Calculated properties

SrCaLaSbO₆ in Pc was studied in r²SCAN, where its elastic stiffness C11 equals 220 GPa, its elastic stiffness C12 equals 105 GPa, its elastic stiffness C13 equals 86.9 GPa, its elastic stiffness C22 equals 209 GPa, its elastic stiffness C23 equals 78.1 GPa and its elastic stiffness C33 equals 224 GPa.
CeB₄O₆(OH)₂Cl in Cc was studied in r2SCAN+U and HSE06, where its elastic stiffness C11 equals 210 GPa, its elastic stiffness C12 equals 40.8 GPa, its elastic stiffness C13 equals 34.5 GPa, its elastic stiffness C22 equals 212 GPa, its elastic stiffness C23 equals 38.4 GPa and its elastic stiffness C33 equals 120 GPa.
C₁₂H₁₄CuN₄O₅ in C2 was studied in r2SCAN+rVV10 and HSE06, where its elastic stiffness C46 equals -0.8 GPa.
BiNi₂FeO₆ in R3 was studied in r2SCAN+U and HSE06, where its elastic stiffness C15 equals -6.4 GPa.